Formula	Space group	Case	Theory	Surface energy [J/m2]
monoclinic Ba2LaNbO6 (barium lanthanum niobium oxide)	C2/m	(010)-oriented surface, 12.1 Å film	DFT-PBEsol	1.00